DFT results

Si(001)-(2×1):H, reaction SiH3CH3(g) + H* → SiH2CH3* + H2(g) (exchange with a surface group; the two bonds swap partners) at a surface Ge atom next to Si, 2.36 nm² supercell by r²SCAN+rVV10 -> Si-Ge distance at the transition state (a bond that the reaction forms) 3.77 Å, H-H distance at the transition state (a bond that the reaction forms) 0.80 Å, Si-H distance at the transition state (a bond that the reaction breaks) 2.09 Å, Ge-H distance at the transition state (a bond that the reaction breaks) 2.41 Å, lower bound on the transition state's imaginary frequency 308 cm-1
dissociation of adsorbed CH3NHCH into adsorbed CH3NHC and an adsorbed H atom on Si-terminated MnP-type RhSi(011) (axes b < a < c) by rev-vdW-DF2 (remark: not checked against measurements) -> reaction energy (each species adsorbed separately) 0.54 eV
low-density amorphous InGaZnO4 (4.75 g/cm³), O atom (bonded to 1 In, 1 Ga and 1 Zn; 3.63 Å from the defect) at interstitial H (charge -1; as a hydroxyl; nearest metals Ga at 2.4 Å, In at 2.5 Å, Zn at 2.7 Å, In at 2.9 Å and In at 3.0 Å) by r²SCAN (remark: such values missed their lab check; a learned potential made the glass; metals trap two of the electrons, and in HSE06 such forms are almost never as stable as charge +1) -> quadrupole coupling C_Q of ¹⁷O 3.97 MHz, field-gradient asymmetry η 0.81
reaction RhH(CO)4(g) → Rh(s) + 7/4 C(s) + 2 CO2(g) + 1/4 CH4(g) by rev-vdW-DF2 (remark: this method missed its lab check, putting depositions too far uphill) -> electronic reaction energy -3.03 eV, reaction free energy with each gas at 1 bar (200 °C) -3.22 eV, reaction free energy with each gas at 1 bar (300 °C) -3.28 eV, reaction free energy with each gas at 1 bar (400 °C) -3.33 eV
aqueous [Ge(C2O4)2(H2O)2], octahedral, singlet, ligand bound by 4 carboxyl O; ligand, in any protonation state: oxalate by B3LYP-D4/C-PCM with no outer waters -> highest harmonic wavenumber 3743 cm-1
amorphous Si3N4 with 4.3 NH2 and 4.3 NH per nm², H2 adsorbed on a full inhibitor layer of CF3COOH (bound by CF3COOH + NH2* → C2O2F3* + NH3; 3.4 per nm²), 1.16 nm² cell, gas at 10 Pa by transition-state theory on rev-vdW-DF2//r²SCAN+rVV10 (remark: r2SCAN+rVV10 missed its lab check on layers' densities and losses; one patch of a glass that a learned potential made; the slab has a lower form) -> log10 of the equilibrium fractional coverage by the intact molecule, ignoring reactions (250 °C) -7.2
2H-AlN, Al self-interstitial, charge +2, spin 1/2, about C3v symmetry, nucleus: N with 4 Al at 1.88 to 1.90 Å, 4.72 Å from the atom with the most spin, mean of 3 alike by DD-PBE0 on HSE06 geometries (remark: this charge is never the stable one; rough, as it's sensitive to the k-mesh) -> isotropic ¹⁴N hyperfine coupling a 3.07 MHz, axial ¹⁴N hyperfine coupling b (A∥ = a + 2b) 0.14 MHz
4H-SiC, La incorporated on the Si sublattice, 4H structure, k site of the Si sublattice, defect charge -1, 1e20 defects per cm³, phonon-carrier scattering excluded, isotropic average by PBEsol (partly with r²SCAN force constants) + T-matrix and Boltzmann transport (remark: the same calculation in r2SCAN missed its lab check on dopants that give free carriers; the defect's scattering is probably a little low; from a small supercell, whose images affect the defect strongly) -> lattice thermal conductivity at 300 K (with only the defect's force-constant change) 160 W/(m K)
oxygen interstitial (O_i) in a-In-Ga-Zn-O with In:Ga:Zn = 3:1:1, at a site where it rests at charge 0 as a peroxide ion, with O bonded to Zn at 2.00 Å, In at 2.19 Å, In at 2.21 Å, and O bonded to In at 2.33 Å, In at 2.42 Å, Zn at 2.50 Å, In at 2.55 Å, Fermi level at the conduction band minimum, against ½O2 by HSE06 (remark: a learned potential made the glass; not checked against measurements, and a related check on crystals missed; a single hole may be bound too weakly; one site in one model) -> formation energy (charge -1) 0.46 eV
F-covered bixbyite In2O3(111) with 3.4 F atoms per nm², reaction In(NMe2)* + F* + HNMe2(g) → In(NMe2)2* + HF(g) at a top In atom (originally bonded to 3 O and 3 F), 1.78 nm² surface cell by ωB97M-V//r²SCAN+rVV10 (remark: not checked against measurements; a state may be metastable) -> reaction energy of the ligand's uptake 1.12 eV
bilayer SnSe2 stacked AbC AcB with one layer rotated in plane by 180°, stacking listed bottom to top, anions in uppercase, symmetric dual-gate doping, electronic temperature 300 K, fixed atomic positions by rev-vdW-DF2 with spin-orbit coupling (remark: not checked against measurements; rough if the carriers fill a light pocket) -> Fermi level minus the valence band maximum with 3×10¹³ holes per cm² -13 meV, Fermi level minus the valence band maximum with 1×10¹³ holes per cm² 19 meV, Fermi level minus the valence band maximum with 0.3×10¹³ holes per cm² 52 meV, Fermi level minus the conduction band minimum with 0.3×10¹³ electrons per cm² -37 meV, Fermi level minus the conduction band minimum with 1×10¹³ electrons per cm² 3 meV, Fermi level minus the conduction band minimum with 3×10¹³ electrons per cm² 60 meV
aqueous-phase Sn–O bond scission by HF + H3O⁺ in the SnO2 model cluster Sn(OH)2F-OSn(OH)3, pathway with the new ligand coordinating to the metal first, 3 additional explicit waters, preformed etchant complex at 1 mol/L by ωB97M-V/SMD//B3LYP-D4 (remark: this method missed its lab check; in ωB97M-V/SMD it lies below a neighboring minimum, so is no barrier from that side; includes the metal's uptake of water; the metal may hold too few waters; forms with a further bridge, which can be much lower, were left out) -> Gibbs energy of the second transition state relative to the separated reactants (2 H transfers, 25 °C) -105.6 kJ/mol
TiO2 in the rutile structure, (111) film, in-plane lattice parameters shifted 25% of the way to those of MoO2, space group C2/c, axes a ≤ b as in the ideal rutile cell by PBEsol on r²SCAN+rVV10 geometries (remark: not checked against measurements) -> mean Born effective charge of Ti along a 6.05 e, mean Born effective charge of Ti along b 6.05 e, mean Born effective charge of Ti along c 7.58 e, mean Born effective charge of O along a -3.02 e, mean Born effective charge of O along b -3.02 e, mean Born effective charge of O along c -3.79 e
gaseous Ir(MeCp)(CO)2⁺, doublet, cation of: dicarbonyl(methylcyclopentadienyl)iridium by ωB97X-D3(BJ) -> zero-point energy 3.552 eV
(0001)-oriented α-Al2O3 with a hydroxylated surface, 15.3 bridge-bonded OH per nm², reaction O-H* + Mo(NtBu)2(NMe2)2 → O-Mo(NtBu)2(NMe2)* + HNMe2 (first ligand exchange), 1.37 nm² surface cell by rev-vdW-DF2//r²SCAN+rVV10 (remark: r2SCAN+rVV10 missed its lab check on barriers; includes a rearrangement after desorption) -> overall barrier (largest rise from any state to a later one, desorption included) 0.77 eV
gaseous InH2Ph, name: dihydrido(phenyl)indium by binary-encounter-Bethe (BEB) theory on Hartree-Fock orbitals with an ωB97M-V threshold (remark: not checked against measurements) -> total electron-impact ionization cross section at 10 eV 0.321 Å², total electron-impact ionization cross section at 12 eV 1.37 Å², total electron-impact ionization cross section at 15 eV 3.33 Å², total electron-impact ionization cross section at 20 eV 6.95 Å², total electron-impact ionization cross section at 30 eV 12.1 Å², total electron-impact ionization cross section at 50 eV 16.4 Å²
gas-phase conversion of SiH3N(CH3)2 to CH3N(CH3)SiH2SiH3 via silylation by Si2H6 with release of SiH4 by transition-state theory with Eckart tunneling on r²SCAN-D4//ωB97X-D3(BJ) (remark: not checked against measurements) -> log10 of the rate constant in cm³ molecule⁻¹ s⁻¹ (100 °C, high-pressure limit) -44.1, log10 of the rate constant in cm³ molecule⁻¹ s⁻¹ (200 °C, high-pressure limit) -38.0, log10 of the rate constant in cm³ molecule⁻¹ s⁻¹ (300 °C, high-pressure limit) -34.0, log10 of the rate constant in cm³ molecule⁻¹ s⁻¹ (400 °C, high-pressure limit) -31.2
the reaction CHNH* → CNH* + H* on Mo/Si-terminated tetragonal MoSi2(110) by optB88-vdW//rev-vdW-DF2 (remark: the same calculation in rev-vdW-DF2 missed its lab check; a much lower path may exist) -> activation barrier from the adsorbed reactant 1.59 eV
unimolecular decomposition HfClBr⁻ → Br⁻ + HfCl in vacuum by ωB97M-V//ωB97X-D3(BJ) (remark: not checked against measurements) -> dissociation energy at 0 K 2.56 eV
gas-phase reaction AuMe(CNMe) → AuMe + CNMe, CNMe: methyl isocyanide by a collision-limit estimate on r²SCAN-D4//PBE0-D3(BJ) (remark: not checked against measurements) -> log10 of an upper bound on the high-pressure rate constant in s⁻¹ (200 °C) -3.1, log10 of an upper bound on the high-pressure rate constant in s⁻¹ (300 °C) 0.5, log10 of an upper bound on the high-pressure rate constant in s⁻¹ (400 °C) 3.0
elementary step CH3C(CH2)(CH3)NH2* + * → CH3C(CH2)CH3* + NH2* on Cu(111) by RPBE//rev-vdW-DF2 (remark: not checked against measurements) -> reaction energy (each species adsorbed separately) 0.06 eV
pair of neutral Na and Xe atoms in vacuum, lowest electronic state found, unrestricted calculation by scalar-relativistic r²SCAN -> net number of unpaired spins (0.7 Å apart) 1, net number of unpaired spins (0.8 Å apart) 1, net number of unpaired spins (0.9 Å apart) 1, net number of unpaired spins (1 Å apart) 1, net number of unpaired spins (1.1 Å apart) 1, net number of unpaired spins (1.2 Å apart) 1
slab model of the monoclinic HfO2 (101) surface (P21/c, free-standing, 8 cation layers), zero adsorbate coverage by r²SCAN+rVV10 (remark: not checked against measurements; the k-mesh can miss a band edge) -> electron affinity (from the bulk band edge, mean of both faces) 1.75 eV
single interstitial Na atom in a-Al2SiO5, charge state +1, E_F at midgap, averaged over the lowest-energy site of each cell by DD-PBE0 on r²SCAN geometries (remark: not checked against measurements; a learned potential made the glass) -> solution energy (against a free Na atom) -3.85 eV
pair of neutral Rb and Hg atoms in vacuum, in the lowest electronic state located by scalar-relativistic r²SCAN -> energy of the next electron configuration found above the lowest (1.8 Å apart) 0.46 eV, energy of the next electron configuration found above the lowest (2 Å apart) 0.27 eV, energy of the next electron configuration found above the lowest (2.2 Å apart) 0.11 eV, energy of the next electron configuration found above the lowest (2.4 Å apart) 0.04 eV, energy of the next electron configuration found above the lowest (2.6 Å apart) 0.20 eV, energy of the next electron configuration found above the lowest (2.8 Å apart) 0.35 eV
strontium- and titanium-codoped wurtzite AlN, with 25% and 25% of cation sites occupied, respectively, stress-free, Al24Sr12Ti12N48 SQS supercell, one configuration, monodomain by r²SCAN+rVV10 -> clamped-ion piezoelectric constant e33 -0.63 C/m², internal-strain part of the piezoelectric constant e33 2.13 C/m², clamped-ion elastic constant C33 327 GPa
amorphous SiO2 bearing 4.1 OH groups per square nanometer, C atom (in C3H9OSi; bonded to 3 H and Si; one of 2 alike) of the adsorbed product of the step O-H* + SiMe3(OMe) → O-SiMe2(OMe)* + CH4, adsorbed at a surface density of 0.69 × 10¹⁴ per cm² by r²SCAN ΔSCF on r²SCAN+rVV10 geometries (remark: its lab check passed, but had no case like this; one small patch, and a learned potential made the glass; the surface is metastable, as it has a lower form; the product may have lower forms) -> core-level C 1s binding energy (from the vacuum level of the adsorbate-free surface, calibrated to one measured line) 289.89 eV
the gas-phase dissociation SnFI → SnF + I by CCSD(T)//ωB97X-D3(BJ) (remark: not checked against measurements) -> bond dissociation energy at 0 K 2.74 eV
Ti2CN (space group I41/amd), H trapped at a vacancy of Ti, H next to 1 C by r²SCAN (remark: rough, from a coarse k-mesh) -> relaxation volume -0.9 Å³
gas-phase reaction Si(NEt2)4 → SiH(NEt2)3 + EtN=CHMe by PBE0-D3(BJ) (remark: not checked against measurements) -> activation enthalpy at 298 K (one step) 316.1 kJ/mol, activation entropy at 298 K and 1 bar (one step) 1 J/(mol K)
a vacancy of S beside a vacancy of S in the same plane in free-standing monolayer 1T-SnS2 by dielectric-dependent range-separated hybrid r²SCAN (remark: the same atoms are lower as another defect; such values missed their lab check) -> transition level above valence band (+1/0) 2.10 eV, transition level below conduction band (+1/0) 1.48 eV, transition level relative to the vacuum level (+1/0) -5.92 eV, transition level above valence band (0/-1) 3.04 eV, transition level below conduction band (0/-1) 0.55 eV, transition level relative to the vacuum level (0/-1) -4.99 eV
a-SiOCN (11 at.% H, Si40O40N18C10H14 supercell), one He atom, at rest in the lowest-energy site of one cell, centered 2.69 Å from the nearest atom of the pristine glass, shortest contact He–H 2.69 Å by r²SCAN+rVV10 (remark: the glass is a bond-switching model) -> harmonic wavenumber of the guest with the glass held still (highest mode) 90 cm-1, harmonic wavenumber of the guest with the glass held still (2nd highest mode) 80 cm-1